PET-MAD-S 1.6 (machine-learned potential) run on trigonal Ta4W2Ti3 in P-3m1, No. 164 finished: elastic constant C44 = 30.29 GPa, Poisson's ratio (Hill average) = 0.389, longitudinal speed of sound in a polycrystal = 3.718 km/s, transverse speed of sound in a polycrystal = 1.585 km/s, elastic Debye temperature = 206.7 K
MACE-MPA-0 (machine-learned potential) run on tetragonal RuPdP in P4/nmm, No. 129 finished: elastic constant C44 = 19.64 GPa, Poisson's ratio (Hill average) = 0.367
optPBE-vdW run on hexagonal ordered GaTe0.5Se0.5 in P-6m2, No. 187 finished: elastic constant C44 = 7.53 GPa, Poisson's ratio (Hill average) = 0.242
DFT (PBEsol) run on Cu2HgSnTe4 in I-42m finished: elastic constant C44 = 26.94 GPa, Poisson's ratio (Hill average) = 0.334, longitudinal speed of sound in a polycrystal = 3.385 km/s, transverse speed of sound in a polycrystal = 1.688 km/s, elastic Debye temperature = 182.5 K
PET-OMat-S (machine-learned potential) run on tetragonal Pt3Ni2Ag in P4/mmm, No. 123 finished: elastic constant C44 = 71.80 GPa, Poisson's ratio (Hill average) = 0.347, longitudinal speed of sound in a polycrystal = 4.149 km/s, transverse speed of sound in a polycrystal = 2.010 km/s, elastic Debye temperature = 276.4 K
PET-OMAD-S (machine-learned potential) run on rhombohedral ZrTi2NbN4 in R3m, No. 160 finished: elastic constant C44 = 191.2 GPa, Poisson's ratio (Hill average) = 0.269, longitudinal speed of sound in a polycrystal = 8.157 km/s, transverse speed of sound in a polycrystal = 4.584 km/s, elastic Debye temperature = 700.0 K
SOGGA run on CuIn2BiSe2 in I-4m2 finished: elastic constant C44 = 17.55 GPa, Poisson's ratio (Hill average) = 0.374, longitudinal speed of sound in a polycrystal = 3.309 km/s, transverse speed of sound in a polycrystal = 1.484 km/s, elastic Debye temperature = 164.3 K
DFT (PBEsol) run on MgCuPdZn in F-43m finished: elastic constant C44 = 71.86 GPa, Drude plasma energy (mean over directions) = 8.462 eV, resistivity times mean free path, ρλ (mean over directions) = 7.595 10⁻¹⁶ Ω m², Poisson's ratio (Hill average) = 0.392
PET-OMat-S (machine-learned potential) run on trigonal Mg2Pd3Sn in P-3m1, No. 164 finished: elastic constant C44 = 26.83 GPa, Poisson's ratio (Hill average) = 0.364, longitudinal speed of sound in a polycrystal = 4.235 km/s, transverse speed of sound in a polycrystal = 1.957 km/s, elastic Debye temperature = 255.8 K
PET-MAD-S 1.6 (machine-learned potential) run on trigonal In5GaSb6 in P31m, No. 157 finished: elastic constant C44 = 17.58 GPa, Poisson's ratio (Hill average) = 0.287, Vickers hardness (empirical estimate) = 3.274 GPa, longitudinal speed of sound in a polycrystal = 3.596 km/s, transverse speed of sound in a polycrystal = 1.966 km/s, elastic Debye temperature = 201.7 K
DFT (PBEsol) run on cubic CoGaSn in F-43m, No. 216 finished: elastic constant C44 = 44.76 GPa, Poisson's ratio (Hill average) = 0.334, longitudinal speed of sound in a polycrystal = 4.705 km/s, transverse speed of sound in a polycrystal = 2.348 km/s, elastic Debye temperature = 306.7 K
PET-OMat-S (machine-learned potential) run on hexagonal Ti6NiAs2 in P-62m, No. 189 finished: elastic constant C44 = 78.37 GPa, Poisson's ratio (Hill average) = 0.282, longitudinal speed of sound in a polycrystal = 6.235 km/s, transverse speed of sound in a polycrystal = 3.435 km/s, elastic Debye temperature = 454.5 K